First-principles data

Q: What does rev-vdW-DF2 give for triclinic HAsOBr2 (space group P-1, triclinic)?
A: The formation enthalpy is -0.70 eV per atom.